Relaxed structures from a DFT study of interstitial O near the interface of SiO2 on the polar faces of GaN

They can include metastable forms and reference structures, such as a clean host or a free molecule. Learned potentials proposed many of the starting structures, and made any amorphous part.

A periodic cell (Ga79H6N75O74Si33, charge +1, net moment 1 μB), relaxed in r2SCAN:
267
Lattice="11.4786 0 0 -0.4415 11.4701 0 0.483 -0.349 25.1699" pbc="T T T"
N 2.306 8.847 0.427
N 8.461 7.2 0.499
N 4.598 11.112 0.591
N 9.388 4.179 0.687
N 6.252 4.883 0.737
N 3.225 5.734 0.702
N 0.125 6.481 0.693
N 5.412 8.014 0.669
N 1.895 0.459 0.838
N 1.023 3.463 0.826
N 10.714 9.562 0.81
N 7.726 10.358 0.834
N 10.325 1.18 0.885
N 7.197 1.922 0.874
N 4.114 2.721 0.953
Ga 8.02 5.429 1.243
Ga 1.884 7.062 1.246
Ga 10.261 7.733 1.223
Ga 4.075 9.349 1.201
Ga 3.724 0.881 1.332
Ga 11.139 4.737 1.322
Ga 4.998 6.208 1.349
Ga 7.197 8.553 1.298
Ga 1.033 10.088 1.302
Ga 6.76 0.112 1.369
Ga 8.98 2.417 1.397
Ga 2.771 3.997 1.419
Ga 0.57 1.701 1.479
Ga 5.884 3.182 1.501
Ga 9.46 10.885 1.477
N 1.9 7.045 3.239
N 10.261 7.774 3.221
N 4.094 9.317 3.212
N 6.754 0.121 3.337
N 3.684 0.889 3.322
N 11.174 4.719 3.283
N 8.069 5.489 3.25
N 4.983 6.262 3.297
N 7.185 8.542 3.259
N 1.025 10.067 3.271
N 0.59 1.672 3.404
N 8.956 2.411 3.354
N 5.873 3.185 3.42
N 2.78 3.976 3.357
N 9.423 10.834 3.406
Ga 1.918 0.372 3.947
Ga 9.41 4.207 3.883
Ga 6.302 4.994 3.93
Ga 3.215 5.77 3.933
Ga 0.122 6.517 3.878
Ga 8.512 7.279 3.879
Ga 5.414 8.051 3.908
Ga 2.352 8.813 3.915
Ga 10.749 9.534 3.931
Ga 4.547 11.078 3.945
Ga 10.298 1.157 4
Ga 7.196 1.899 3.991
Ga 4.091 2.675 3.988
Ga 1.016 3.466 3.973
Ga 7.637 10.318 3.954
N 9.431 4.188 5.827
N 1.905 0.371 5.909
N 7.18 1.923 5.94
N 1.023 3.445 5.91
N 6.296 5.007 5.898
N 3.228 5.761 5.89
N 0.119 6.513 5.868
N 8.505 7.299 5.859
N 5.427 8.047 5.898
N 2.353 8.822 5.886
N 10.751 9.541 5.897
N 7.636 10.325 5.922
N 4.552 11.086 5.919
N 10.303 1.139 5.954
N 4.096 2.691 5.951
Ga 8.102 5.481 6.309
Ga 3.659 0.888 6.542
Ga 0.607 1.66 6.549
Ga 8.959 2.423 6.506
Ga 5.871 3.227 6.55
Ga 2.766 3.987 6.544
Ga 11.178 4.712 6.497
Ga 1.899 7.036 6.49
Ga 10.265 7.78 6.523
Ga 9.42 10.804 6.534
Ga 6.755 0.135 6.559
Ga 4.979 6.274 6.566
Ga 7.183 8.554 6.56
Ga 4.111 9.311 6.565
Ga 1.019 10.074 6.56
N 8.38 5.187 8.199
N 8.949 2.358 8.444
N 1.878 7.057 8.425
N 6.746 0.176 8.525
N 3.645 0.893 8.502
N 0.621 1.65 8.517
N 5.856 3.262 8.519
N 2.748 4.002 8.495
N 11.228 4.68 8.453
N 4.906 6.298 8.545
N 10.224 7.78 8.5
N 7.157 8.629 8.542
N 4.116 9.319 8.547
N 1.014 10.086 8.547
N 9.435 10.772 8.497
Ga 10.302 1.109 9.018
Ga 0.129 6.505 9.011
Ga 4.048 2.697 9.071
Ga 9.571 4.018 9.146
O 7.621 5.875 9.086
Ga 2.328 8.795 9.143
Ga 4.542 11.13 9.133
Ga 1.914 0.384 9.229
Ga 7.171 1.969 9.151
Ga 1.034 3.425 9.192
Ga 3.132 5.792 9.179
Ga 5.434 8.041 9.224
Ga 10.767 9.54 9.22
Ga 7.65 10.41 9.178
Ga 5.921 4.947 9.426
Ga 8.523 7.597 9.365
N 10.23 1.184 10.896
N 0.206 6.525 10.875
N 3.988 2.757 10.957
N 9.353 4.21 11.038
N 7.117 1.974 11.1
N 3.205 5.772 11.108
N 2.365 8.802 11.092
N 7.731 10.381 11.133
N 4.531 11.155 11.12
N 0.897 3.426 11.218
N 1.924 0.408 11.285
N 8.516 7.334 11.272
N 5.474 8.053 11.253
N 10.79 9.49 11.263
N 6.147 4.948 11.354
Ga 4.115 9.349 11.5
Ga 11.107 4.845 11.621
Ga 6.791 0.173 11.723
Ga 0.428 1.568 11.726
Ga 8.917 2.417 11.682
Ga 7.997 5.463 11.731
Ga 9.534 10.912 11.702
Ga 3.735 1.044 11.755
Ga 5.701 3.096 11.813
Ga 2.715 4 11.806
Ga 1.878 7.009 11.796
Ga 10.371 7.601 11.751
Ga 1.095 10.042 11.927
Ga 4.865 6.293 12.033
Ga 7.236 8.655 11.959
O 10.63 6.034 13.072
O 10.962 0.343 13.197
O 4.85 2.035 13.235
H 2.751 3.956 13.329
H 1.658 6.96 13.304
O 8.95 2.013 13.441
O 6.645 -0.124 13.466
O 8.177 5.283 13.516
O 7.372 8.968 13.737
O 1.461 9.788 13.669
O 4.776 6.413 13.839
Si 9.573 5.577 14.246
Si 9.828 0.948 14.274
Si 7.059 10.399 14.445
Si 4.927 2.441 14.841
O 8.498 11.145 14.761
O 6.031 3.651 14.87
O 3.125 8.102 14.941
O 10.103 4.257 14.981
Si 2.37 9.531 14.963
O 3.545 10.666 14.954
Si 3.899 6.703 15.17
O 9.579 6.849 15.245
O 3.474 2.933 15.337
O 2.794 5.508 15.35
O 10.586 1.698 15.482
O 0.954 3.543 15.699
O 6.089 10.285 15.746
O 5.406 1.227 15.775
Si 10.872 3.227 15.958
Si 2.469 4.044 15.959
O 7.344 5.856 16.005
Si 4.712 11.105 16.002
Si 6.752 4.332 16.164
O 1.516 9.634 16.313
Si 8.49 6.96 16.429
O 4.757 6.819 16.574
O 7.878 3.312 16.705
O 8.167 8.537 16.66
O 10.48 9.886 16.853
O 5.594 4.464 17.294
O 10.323 3.366 17.489
O 2.62 4.107 17.541
Si 0.471 9.619 17.52
Si 9.005 9.662 17.496
O 4.185 10.818 17.498
O 8.093 10.986 17.683
O 9.096 6.468 17.846
Si 5.248 5.949 17.877
Si 8.789 3.214 18.055
O 0.518 8.181 18.287
O 0.873 10.812 18.556
O 6.589 6.446 18.685
O 8.545 1.83 18.829
Si 2.729 4.871 18.944
O 4.05 5.818 18.946
Si 4.848 -0.162 19.028
Si 7.985 0.325 18.993
O 9.368 9.211 19.016
O 6.393 0.286 19.132
O 8.327 4.374 19.097
Si 8.122 5.983 19.056
O 1.439 5.813 19.197
O 3.962 1.174 19.288
Si 0.98 7.316 19.583
O 2.872 3.668 19.992
O 4.009 10.061 20.008
Si 1.169 -0.13 20.09
O 2.26 8.054 20.233
O 1.623 1.408 20.317
Si 3.102 2.107 20.308
O 8.12 11.086 20.339
O 8.592 6.637 20.446
Si 9.408 10.116 20.371
O 10.67 11.114 20.519
O 11.222 7.163 20.639
Si 2.858 9.382 20.938
O 1.663 10.465 21.071
Si 9.761 7.378 21.288
O 9.45 8.958 21.484
O 3.953 2.195 21.679
O 5.365 0.038 22.308
O 3.252 8.935 22.459
Si 4.841 1.469 22.794
O 9.667 6.75 22.808
O 5.738 8.951 23.384
O 4.93 4.465 23.491
O 11.071 4.578 23.525
O 2.334 5.026 23.544
O 1.131 7.637 23.489
O 6.055 2.229 23.57
O 9.784 2.214 23.609
O 8.374 4.41 23.625
O 6.976 6.549 23.64
O 1.135 1.181 23.715
O 7.796 -0.255 23.79
O 4.276 6.905 23.785
O 8.316 8.622 23.835
Si 2.295 8.692 23.763
O 9.921 10.636 23.81
Ga 5.609 10.69 23.751
O 3.717 1.005 23.944
Ga 6.612 3.998 23.946
Ga 0.771 5.889 23.895
Si 8.532 7.036 23.924
O 1.636 10.185 23.872
Si 9.801 3.756 24.027
Ga 10.869 0.877 24.074
Si 3.782 5.374 24.07
Si 5.739 7.551 24.064
Si 2.321 0.264 24.244
Si 8.453 10.16 24.228
H 7.64 1.537 25.018
H 1.524 3.054 24.972
H 11.145 9.339 24.964
H 4.678 2.396 25.107

A periodic cell (Ga79H6N75O74Si33, charge +1, net moment 1 μB), relaxed in r2SCAN:
267
Lattice="11.4786 0 0 -0.4415 11.4701 0 0.483 -0.349 25.1699" pbc="T T T"
N 2.277 8.869 0.424
N 8.44 7.22 0.495
N 5.393 8.053 0.638
N 4.579 11.132 0.588
N 9.371 4.185 0.69
N 6.222 4.903 0.748
N 3.176 5.751 0.669
N 0.089 6.492 0.698
N 1.871 0.476 0.846
N 0.994 3.481 0.845
N 10.69 9.575 0.828
N 7.708 10.364 0.842
N 10.3 1.2 0.907
N 7.191 1.93 0.888
N 4.085 2.737 0.952
Ga 8.012 5.446 1.211
Ga 1.847 7.083 1.238
Ga 10.232 7.747 1.244
Ga 4.047 9.371 1.192
Ga 3.7 0.895 1.335
Ga 11.109 4.752 1.35
Ga 4.942 6.254 1.277
Ga 7.178 8.56 1.306
Ga 1.008 10.106 1.311
Ga 6.742 0.118 1.374
Ga 8.966 2.441 1.437
Ga 2.746 4.018 1.417
Ga 0.549 1.717 1.497
Ga 5.861 3.176 1.479
Ga 9.438 10.902 1.492
N 8.064 5.501 3.222
N 4.902 6.332 3.203
N 1.859 7.07 3.232
N 10.224 7.784 3.245
N 4.061 9.35 3.203
N 6.739 0.126 3.342
N 3.665 0.914 3.329
N 11.137 4.73 3.316
N 7.168 8.535 3.273
N 0.999 10.087 3.278
N 0.57 1.689 3.421
N 8.941 2.443 3.399
N 5.864 3.196 3.417
N 2.761 3.996 3.36
N 9.4 10.853 3.42
Ga 6.254 5.057 3.678
Ga 3.176 5.801 3.915
Ga 0.094 6.532 3.895
Ga 8.484 7.259 3.926
Ga 5.377 8.085 3.891
Ga 2.324 8.833 3.918
Ga 10.725 9.548 3.941
Ga 1.899 0.389 3.959
Ga 10.281 1.172 4.029
Ga 7.185 1.901 4.007
Ga 4.079 2.699 3.988
Ga 0.996 3.482 3.99
Ga 9.37 4.241 3.961
Ga 7.622 10.313 3.965
Ga 4.527 11.1 3.951
N 5.967 5.364 5.561
N 1.886 0.378 5.919
N 1.041 3.442 5.927
N 9.464 4.202 5.922
N 3.148 5.789 5.877
N 0.094 6.52 5.878
N 8.486 7.238 5.911
N 5.386 8.13 5.88
N 2.328 8.84 5.89
N 10.738 9.553 5.901
N 7.647 10.269 5.927
N 4.535 11.116 5.926
N 10.295 1.145 5.98
N 7.214 1.81 5.952
N 4.096 2.697 5.956
O 6.763 4.529 6.268
Ga 11.223 4.708 6.545
Ga 1.846 7.065 6.51
Ga 10.268 7.806 6.549
Ga 6.771 0.041 6.586
Ga 3.622 0.882 6.57
Ga 0.597 1.665 6.58
Ga 8.96 2.422 6.559
Ga 2.77 4.003 6.572
Ga 4.791 6.454 6.616
Ga 7.168 8.514 6.588
Ga 4.072 9.362 6.581
Ga 0.998 10.085 6.585
Ga 9.41 10.806 6.56
Ga 5.84 2.885 6.696
Ga 8.364 5.52 6.737
N 1.928 7.035 8.439
N 6.767 0.104 8.546
N 3.64 0.884 8.522
N 0.61 1.655 8.539
N 8.924 2.434 8.488
N 2.73 3.996 8.511
N 11.158 4.696 8.491
N 4.991 6.257 8.528
N 10.262 7.784 8.503
N 9.433 10.791 8.511
N 5.839 3.156 8.577
N 8.083 5.496 8.628
N 7.198 8.528 8.552
N 4.123 9.303 8.555
N 1.013 10.079 8.564
Ga 10.277 1.149 9.043
Ga 0.161 6.507 9.026
Ga 4.027 2.7 9.123
Ga 7.191 1.896 9.199
Ga 0.987 3.44 9.217
Ga 9.41 4.176 9.194
Ga 6.276 4.954 9.228
Ga 3.207 5.756 9.203
Ga 5.46 8.021 9.237
Ga 2.333 8.784 9.163
Ga 10.749 9.528 9.234
Ga 7.679 10.313 9.2
Ga 4.543 11.114 9.159
Ga 1.905 0.379 9.258
Ga 8.524 7.288 9.259
N 10.237 1.164 10.919
N 0.228 6.505 10.887
N 3.98 2.741 10.993
N 7.136 1.93 11.129
N 9.372 4.178 11.115
N 3.23 5.751 11.116
N 2.376 8.783 11.107
N 7.745 10.344 11.144
N 4.537 11.135 11.139
N 0.907 3.411 11.236
N 6.223 4.936 11.242
N 8.516 7.257 11.216
N 5.487 8.036 11.244
N 1.933 0.39 11.307
N 10.794 9.467 11.27
Ga 4.127 9.325 11.521
Ga 11.12 4.828 11.646
Ga 6.804 0.133 11.745
Ga 0.436 1.551 11.743
Ga 8.933 2.391 11.719
Ga 10.359 7.575 11.716
Ga 9.542 10.888 11.714
Ga 3.752 1.029 11.793
Ga 5.723 3.1 11.754
Ga 2.719 3.988 11.831
Ga 8.02 5.429 11.79
Ga 1.899 6.986 11.809
Ga 7.272 8.599 11.929
Ga 1.098 10.018 11.94
Ga 4.921 6.247 11.973
O 10.634 6.036 13.079
O 10.971 0.313 13.211
O 4.892 2.022 13.231
H 1.681 6.914 13.315
H 2.732 3.95 13.353
O 8.937 1.958 13.472
O 6.209 11.276 13.479
O 8.183 5.29 13.576
O 7.404 8.909 13.719
O 1.483 9.763 13.678
O 4.818 6.35 13.791
Si 9.835 0.903 14.293
Si 9.604 5.564 14.267
Si 7.081 10.33 14.445
Si 4.971 2.415 14.837
O 8.515 11.087 14.771
O 6.07 3.629 14.879
O 3.192 8.074 14.889
O 10.144 4.224 14.962
Si 2.406 9.487 14.958
O 3.562 10.641 14.969
Si 3.949 6.662 15.124
O 3.518 2.905 15.344
O 2.83 5.481 15.324
O 9.634 6.816 15.289
O 10.598 1.662 15.496
O 0.989 3.498 15.682
O 6.108 10.226 15.75
O 5.449 1.192 15.765
Si 2.5 4.019 15.94
Si 10.904 3.195 15.951
O 7.383 5.836 16.039
Si 4.744 11.074 16.002
Si 6.787 4.309 16.173
O 1.554 9.545 16.315
O 4.802 6.783 16.535
Si 8.528 6.943 16.451
O 7.913 3.289 16.712
O 8.198 8.523 16.656
O 10.512 9.871 16.854
O 5.627 4.439 17.304
O 10.359 3.354 17.484
O 2.627 4.11 17.523
Si 0.503 9.591 17.515
Si 9.033 9.651 17.491
O 4.218 10.803 17.504
O 8.123 10.976 17.682
Si 5.279 5.933 17.858
O 9.127 6.472 17.877
Si 8.828 3.201 18.059
O 0.524 8.171 18.314
O 0.918 10.8 18.53
O 6.61 6.429 18.688
O 8.583 1.817 18.837
Si 2.752 4.872 18.924
O 4.067 5.827 18.915
Si 4.878 -0.174 19.033
Si 8.015 0.315 18.994
O 9.383 9.192 19.012
O 6.423 0.275 19.138
O 8.361 4.362 19.1
Si 8.142 5.971 19.068
O 1.462 5.806 19.205
O 3.995 1.163 19.297
Si 0.996 7.302 19.601
O 2.911 3.668 19.968
O 4.032 10.05 20.017
Si 1.193 -0.128 20.057
O 1.636 1.414 20.276
Si 3.118 2.108 20.29
O 2.269 8.051 20.257
O 8.145 11.072 20.341
Si 9.434 10.105 20.36
O 8.601 6.625 20.465
O 10.694 11.107 20.48
O 11.239 7.131 20.659
Si 2.867 9.389 20.943
O 1.682 10.483 21.057
Si 9.777 7.369 21.295
O 9.488 8.955 21.482
O 3.933 2.203 21.683
O 5.355 0.056 22.307
O 3.23 8.96 22.48
Si 4.82 1.48 22.798
O 9.668 6.758 22.824
O 5.734 8.973 23.339
O 4.903 4.477 23.486
O 11.051 4.577 23.528
O 2.302 5.066 23.5
O 1.093 7.661 23.503
O 6.029 2.242 23.583
O 9.752 2.218 23.611
O 8.35 4.419 23.643
O 6.966 6.568 23.63
O 1.111 1.215 23.737
Ga 5.597 10.704 23.746
O 7.782 -0.235 23.808
O 4.27 6.921 23.768
O 8.305 8.644 23.823
Si 2.255 8.72 23.768
O 9.909 10.653 23.829
O 3.696 1.011 23.946
Ga 6.585 4.01 23.94
Ga 0.734 5.906 23.893
Si 8.52 7.06 23.921
O 1.591 10.21 23.875
Si 9.78 3.758 24.031
Si 3.748 5.397 24.039
Si 5.728 7.58 24.033
Ga 10.847 0.897 24.093
Si 8.439 10.176 24.237
Si 2.294 0.285 24.251
H 7.66 1.54 25.03
H 1.482 3.071 24.991
H 11.118 9.348 24.98
H 4.642 2.408 25.105

A periodic cell (Ga79H6N75O74Si33, charge +2), relaxed in r2SCAN:
267
Lattice="11.4786 0 0 -0.4415 11.4701 0 0.483 -0.349 25.1699" pbc="T T T"
N 2.301 8.843 0.424
N 8.458 7.197 0.501
N 4.589 11.104 0.584
N 9.383 4.182 0.687
N 6.247 4.879 0.749
N 3.22 5.733 0.705
N 0.115 6.477 0.702
N 5.409 8.009 0.67
N 1.886 0.455 0.834
N 1.005 3.465 0.836
N 10.708 9.554 0.816
N 7.725 10.343 0.835
N 10.319 1.177 0.885
N 7.193 1.923 0.9
N 4.107 2.719 0.965
Ga 8.019 5.431 1.248
Ga 1.874 7.061 1.247
Ga 10.251 7.728 1.239
Ga 4.067 9.339 1.2
Ga 6.757 0.095 1.346
Ga 3.714 0.871 1.32
Ga 11.122 4.739 1.346
Ga 7.198 8.538 1.309
Ga 1.026 10.082 1.3
Ga 8.99 2.427 1.397
Ga 2.753 3.999 1.414
Ga 4.991 6.208 1.354
Ga 0.565 1.698 1.48
Ga 5.876 3.185 1.523
Ga 9.457 10.881 1.476
N 8.06 5.489 3.246
N 1.892 7.042 3.243
N 10.246 7.767 3.239
N 4.087 9.311 3.212
N 6.75 0.087 3.313
N 3.672 0.875 3.312
N 11.14 4.721 3.313
N 4.974 6.257 3.302
N 7.186 8.518 3.271
N 1.018 10.062 3.27
N 0.589 1.672 3.408
N 8.976 2.431 3.357
N 2.75 3.982 3.355
N 9.418 10.835 3.405
N 5.865 3.178 3.467
Ga 1.907 0.363 3.949
Ga 7.233 1.851 3.913
Ga 4.036 2.664 3.947
Ga 9.372 4.234 3.946
Ga 6.316 5.022 3.936
Ga 3.206 5.771 3.937
Ga 0.115 6.519 3.893
Ga 8.507 7.252 3.929
Ga 5.408 8.049 3.912
Ga 2.343 8.81 3.917
Ga 10.742 9.529 3.932
Ga 7.641 10.292 3.948
Ga 4.541 11.07 3.937
Ga 10.301 1.154 4.003
Ga 0.984 3.471 3.982
N 1.899 0.373 5.914
N 7.237 1.848 5.856
N 4.044 2.688 5.934
N 0.982 3.458 5.924
N 9.356 4.232 5.911
N 6.289 4.99 5.917
N 3.22 5.761 5.899
N 0.121 6.514 5.877
N 8.496 7.248 5.905
N 5.419 8.037 5.898
N 2.348 8.825 5.889
N 10.748 9.541 5.894
N 7.644 10.292 5.914
N 4.549 11.09 5.918
N 10.304 1.142 5.958
Ga 5.877 3.146 6.156
Ga 6.769 0.091 6.537
Ga 3.65 0.881 6.544
Ga 8.969 2.431 6.51
Ga 2.722 4.007 6.547
Ga 11.131 4.731 6.524
Ga 1.894 7.042 6.5
Ga 10.262 7.78 6.529
Ga 9.42 10.801 6.532
Ga 0.603 1.664 6.555
Ga 8.037 5.486 6.596
Ga 4.969 6.265 6.574
Ga 7.185 8.524 6.561
Ga 4.107 9.308 6.561
Ga 1.011 10.074 6.565
O 6.223 2.795 8.093
N 9.014 2.427 8.449
N 1.905 7.07 8.438
N 6.795 0.066 8.512
N 3.636 0.916 8.51
N 0.638 1.671 8.527
N 2.578 4.074 8.504
N 11.079 4.735 8.477
N 10.247 7.795 8.491
N 7.192 8.524 8.538
N 4.114 9.354 8.543
N 9.444 10.795 8.493
N 7.988 5.491 8.578
N 4.942 6.337 8.555
N 1.008 10.095 8.553
N 5.431 3.57 8.829
Ga 10.337 1.136 9.022
Ga 0.139 6.53 9.007
Ga 3.745 2.722 9.119
Ga 2.329 8.814 9.148
Ga 4.551 11.159 9.139
Ga 1.9 0.376 9.249
Ga 7.431 1.721 9.191
Ga 0.873 3.479 9.207
Ga 9.339 4.217 9.153
Ga 3.168 5.808 9.194
Ga 8.518 7.275 9.215
Ga 5.437 8.093 9.224
Ga 10.749 9.53 9.216
Ga 7.707 10.276 9.177
Ga 6.262 5.213 9.411
N 10.231 1.189 10.899
N 0.215 6.533 10.874
N 3.948 2.781 10.995
N 7.129 1.969 11.057
N 9.337 4.22 11.091
N 3.214 5.784 11.133
N 2.37 8.821 11.098
N 7.74 10.372 11.121
N 4.537 11.176 11.118
N 0.871 3.443 11.242
N 8.504 7.278 11.193
N 5.471 8.077 11.245
N 1.932 0.424 11.305
N 10.788 9.496 11.259
N 6.212 5.017 11.36
Ga 4.117 9.368 11.516
Ga 11.084 4.867 11.635
Ga 6.801 0.16 11.726
Ga 8.937 2.433 11.7
Ga 5.72 3.15 11.715
Ga 10.344 7.611 11.7
Ga 9.535 10.914 11.7
Ga 3.754 1.045 11.8
Ga 0.422 1.572 11.755
Ga 2.674 4.039 11.808
Ga 8.031 5.476 11.846
Ga 1.873 7.034 11.794
Ga 7.266 8.627 11.911
Ga 1.088 10.048 11.94
Ga 4.889 6.317 12.033
O 10.626 6.078 13.072
O 10.97 0.358 13.194
O 4.921 2.059 13.188
H 2.764 3.912 13.338
H 1.674 6.967 13.307
O 8.915 1.978 13.444
O 6.649 -0.168 13.456
O 8.208 5.296 13.617
O 7.404 8.933 13.697
O 1.464 9.787 13.675
O 4.794 6.421 13.837
Si 9.822 0.934 14.278
Si 9.632 5.594 14.291
Si 7.078 10.352 14.426
O 8.512 11.11 14.74
Si 4.986 2.446 14.809
O 6.074 3.663 14.865
O 3.116 8.086 14.938
O 3.562 10.651 14.941
O 10.2 4.253 14.956
Si 2.377 9.525 14.967
Si 3.903 6.693 15.163
O 3.518 2.931 15.286
O 2.797 5.483 15.3
O 9.647 6.839 15.314
O 10.574 1.686 15.485
O 5.443 1.212 15.726
O 1.004 3.469 15.711
O 6.103 10.249 15.725
Si 2.504 4.021 15.942
Si 10.909 3.205 15.963
O 7.366 5.878 16.038
Si 4.738 11.093 15.981
Si 6.787 4.345 16.166
O 1.533 9.64 16.32
Si 8.522 6.968 16.463
O 4.748 6.795 16.573
O 7.92 3.328 16.695
O 8.187 8.546 16.658
O 10.492 9.9 16.853
O 5.623 4.458 17.293
O 10.354 3.367 17.487
O 2.677 4.122 17.518
Si 0.48 9.623 17.521
Si 9.018 9.674 17.497
O 4.213 10.832 17.482
O 8.098 10.991 17.68
Si 5.266 5.939 17.881
O 9.114 6.491 17.888
Si 8.817 3.219 18.055
O 0.522 8.183 18.283
O 0.883 10.812 18.561
O 6.599 6.443 18.695
O 8.563 1.833 18.824
Si 2.747 4.877 18.932
Si 4.861 -0.155 19.019
Si 7.996 0.332 18.994
O 4.072 5.816 18.955
O 9.381 9.219 19.016
O 6.404 0.297 19.139
O 8.348 4.375 19.097
Si 8.131 5.983 19.077
O 1.455 5.817 19.176
O 3.967 1.176 19.28
Si 0.984 7.314 19.576
O 2.873 3.668 19.974
O 4.016 10.069 20.003
Si 1.173 -0.127 20.091
O 2.259 8.059 20.235
O 1.62 1.414 20.306
Si 3.097 2.108 20.291
O 8.13 11.09 20.34
Si 9.416 10.117 20.373
O 8.59 6.628 20.476
O 10.678 11.113 20.53
O 11.227 7.151 20.634
Si 2.861 9.389 20.93
O 1.677 10.481 21.075
Si 9.771 7.375 21.293
O 9.46 8.956 21.485
O 3.935 2.191 21.675
O 5.404 0.062 22.304
O 3.252 8.948 22.46
Si 4.823 1.476 22.789
O 9.684 6.754 22.822
O 5.73 8.944 23.38
O 4.928 4.455 23.498
O 11.075 4.562 23.523
O 1.136 7.624 23.485
O 6.029 2.247 23.572
O 9.764 2.207 23.624
O 8.377 4.414 23.625
O 2.328 5.013 23.555
O 6.977 6.536 23.646
O 1.129 1.183 23.715
O 7.784 -0.258 23.813
O 4.282 6.891 23.777
O 8.3 8.616 23.827
Si 2.289 8.69 23.758
O 9.913 10.632 23.814
Ga 5.599 10.679 23.759
O 3.717 0.975 23.934
Ga 0.762 5.881 23.898
Si 8.535 7.032 23.925
O 1.614 10.176 23.874
Si 9.8 3.753 24.029
Ga 6.62 4.026 23.954
Ga 10.862 0.874 24.068
Si 3.774 5.369 24.075
Si 5.74 7.544 24.063
Si 2.307 0.255 24.239
Si 8.447 10.15 24.23
H 7.64 1.553 25.043
H 1.493 3.066 24.981
H 11.139 9.323 24.969
H 4.685 2.402 25.12
